DFT results

- TiMoBr$_{2}$Cl$_{4}$ (space group C2/m): r2SCAN+U+rVV10 net magnetic moment μ 0.0 μ_B/atom